the tetragonal TiGeO₄(100) surface (space group I-4m2) (d_slab = 5.6 Å) was studied in HSE06, where its theoretical minimum direct band gap equals 4.009 eV.

A neutral missing Ta atom (Va_Ta) (site 2 of 4) in trigonal Ta₄V₂C₃ (space group P3m1) (relative to the pure elements, supercell of 36 atoms) was studied in PBEsol, where its ΔE_f equals 5.10 eV.

As on the S site (AsS) (site 2 of 3) in triclinic Cd₆S₅Se (space group P1) (1/15 substitution) was studied in PBEsol (remark: doubtful), where its substitution energy equals 2.34 eV.

Within r²SCAN+D4, Se substituting for C (6-fold site) in Al6C3N2 (space group R-3m) (1 in 12) is found to have a substitution energy of 2.66 eV.